First-principles data

Formula & Space group & Theory & Remark & Result \\
\hline
Ga$_2$Al$_2$P$_3$Sb & C2 & DFT (PBEsol) & - & reciprocal of the direction-averaged inverse hole effective mass 0.231 mₑ; polycrystalline shear modulus in the Voigt-Reuss-Hill approximation 43.01 GPa; Young's modulus (Voigt–Reuss–Hill average) 108.4 GPa; ν (Hill average) 0.260; Vickers hardness (empirical model) 6.494 GPa \\
Rb$_4$AuBr$_2$Cl & P2/m & TASK & doubtful & reciprocal of the direction-averaged inverse hole effective mass 3.279 mₑ \\
Ca$_2$Au$_2$SeTeF$_2$ & P4mm & DFT (PBEsol) & doubtful: the gap is so narrow that the bands may be inverted & reciprocal of the direction-averaged inverse hole effective mass 0.817 mₑ \\
Ge$_2$BiSbTe$_5$ & Cm & vdW-DF2 & - & reciprocal of the direction-averaged inverse hole effective mass 0.281 mₑ \\
Mg2ZrS4 & C2/m & r2SCAN meta-GGA & - & reciprocal of the direction-averaged inverse hole effective mass 0.483 mₑ; ω$_{max}$(Γ) of the simulation cell 384.9 cm^-1 \\
Pb$_5$HgS$_6$ & P-3m1 & DFT (PBEsol) & - & reciprocal of the direction-averaged inverse hole effective mass 0.262 mₑ \\
KNa$_2$RbAg$_2$Bi$_2$ & Pm & r2SCAN meta-GGA & - & reciprocal of the direction-averaged inverse hole effective mass 0.652 mₑ; ω$_{max}$(Γ) of the simulation cell 169.8 cm^-1 \\
Ba$_2$Sr$_2$CaO$_5$ & Cm & HSE06 hybrid DFT & doubtful & reciprocal of the direction-averaged inverse hole effective mass 0.932 mₑ \\
InAl4Sb5 & Imm2 & r2SCAN+SOC & - & reciprocal of the direction-averaged inverse hole effective mass 0.172 mₑ \\
KYSSe & R3m & DFT (PBEsol) & - & reciprocal of the direction-averaged inverse hole effective mass 0.482 mₑ \\
SrCaAlTaO6 & F-43m & r2SCAN+D3(BJ) & doubtful & reciprocal of the direction-averaged inverse hole effective mass 1.144 mₑ \\
Ag$_2$MgSiO$_4$ & C2/m & PBEsol+D3(BJ) & doubtful & reciprocal of the direction-averaged inverse hole effective mass 1.532 mₑ \\
CdBeSe$_2$ & Cm & r2SCAN meta-GGA & - & reciprocal of the direction-averaged inverse hole effective mass 0.376 mₑ; polycrystalline shear modulus in the Voigt-Reuss-Hill approximation 28.46 GPa; Young's modulus (Voigt–Reuss–Hill average) 74.25 GPa; ν (Hill average) 0.305; longitudinal sound velocity v$_l$ (polycrystalline) 4.418 km s⁻¹ \\
NaK$_3$ZrSe$_4$ & P-43m & DFT (PBEsol) & doubtful & reciprocal of the direction-averaged inverse hole effective mass 5.494 mₑ \\
Mg$_6$Te$_5$S & P31m & TPSS & - & reciprocal of the direction-averaged inverse hole effective mass 0.549 mₑ \\
Sb$_3$AsO$_4$F$_4$ & P1 & r2SCAN+D3(BJ) & - & reciprocal of the direction-averaged inverse hole effective mass 1.330 mₑ \\
Hg$_2$SbI$_2$ & P-1 & r2SCAN+D3(BJ)-ATM & - & reciprocal of the direction-averaged inverse hole effective mass 0.697 mₑ \\
CdHg$_2$Zn$_2$S$_5$ & R3m & MGGAC & - & reciprocal of the direction-averaged inverse hole effective mass 0.433 mₑ \\
PbSc2HfO6 & R3 & DFT (PBEsol) & - & reciprocal of the direction-averaged inverse hole effective mass 8.152 mₑ \\
Pb2HfOS3 & Immm & AM05 & - & reciprocal of the direction-averaged inverse hole effective mass 0.271 mₑ \\
CaMgPt$_2$O$_6$ & R3 & vdW-DF3-opt1 & - & reciprocal of the direction-averaged inverse hole effective mass 1.956 mₑ \\
CsAlSe3 & Cc & BEEF-vdW & - & reciprocal of the direction-averaged inverse hole effective mass 1.800 mₑ; polycrystalline shear modulus in the Voigt-Reuss-Hill approximation 3.94 GPa; Young's modulus (Voigt–Reuss–Hill average) 10.60 GPa; ν (Hill average) 0.343; longitudinal sound velocity v$_l$ (polycrystalline) 2.126 km s⁻¹ \\
Cu$_2$GaBS$_4$ & I-42m & DFT (PBEsol) & - & reciprocal of the direction-averaged inverse hole effective mass 0.377 mₑ; polycrystalline shear modulus in the Voigt-Reuss-Hill approximation 46.79 GPa; Young's modulus (Voigt–Reuss–Hill average) 122.4 GPa; elastic stiffness coefficient c$_{11}$ 147.1 GPa; elastic stiffness coefficient c$_{12}$ 86.16 GPa \\
NaNb$_3$O$_8$ & C2/c & r2SCAN meta-GGA & doubtful & reciprocal of the direction-averaged inverse hole effective mass 2.124 mₑ \\
BaAg$_2$SiSe$_2$S$_2$ & Fmm2 & AM05 & - & reciprocal of the direction-averaged inverse hole effective mass 0.457 mₑ \\
Li$_2$ZnF$_4$ & I4/mmm & TASK & - & reciprocal of the direction-averaged inverse hole effective mass 1.266 mₑ \\
HgGa$_4$P$_4$S & R3m & AM05 & - & reciprocal of the direction-averaged inverse hole effective mass 0.212 mₑ \\
MgGa$_2$GeN$_4$ & I-4 & AM05 & - & reciprocal of the direction-averaged inverse hole effective mass 0.462 mₑ \\
Mg4Cd3O7 & I4/mmm & r2SCAN meta-GGA & - & reciprocal of the direction-averaged inverse hole effective mass 0.727 mₑ \\
Y3BiS4Se2 & Pm & HSE06+D3(BJ) & doubtful & reciprocal of the direction-averaged inverse hole effective mass 1.602 mₑ \\
SrGeF$_6$ & Fm-3m & DFT (PBEsol) & doubtful & reciprocal of the direction-averaged inverse hole effective mass 6.300 mₑ \\
Mg2Ge2AsP3 & C2 & r2SCAN meta-GGA & - & reciprocal of the direction-averaged inverse hole effective mass 0.284 mₑ; ω$_{max}$(Γ) of the simulation cell 382.8 cm^-1; mixing energy relative to MgGeP$_2$ and MgGeAs$_2$ in the I-42d structure 2.321 meV atom⁻¹ \\